First-principles data

monoclinic hafnium oxide, Ir incorporated on the Hf sublattice, μ_tot(q = -1) = 0 μB, μ_tot(q = -2) = 1 μB by HSE06 hybrid DFT (remark: a lower electronic state was found; one charge is never the lowest (negative U); such values missed their lab check) → ΔE_rel at q = -1, initial geometry q = -2 3.18 eV